First-principles data

Task: estimate the HSE06 on r2SCAN geometries result for an In atom (neighbours O at 2.05, 2.07 and 2.10 Å; H at 1.75 Å; nearest metal In at 3.40 Å; 1.75 Å from the defect) at interstitial H (charge -1; as H on metal; nearest metals In at 1.7 Å, In at 2.2 Å, In at 2.6 Å, In at 2.8 Å and In at 2.9 Å) in amorphous In2O3 (remark: such values missed their lab check, which had only other elements; a learned potential made the glass; usually not the lowest form at this charge).
Answer: ¹¹⁵In C_Q -244 MHz and η (EFG) 0.40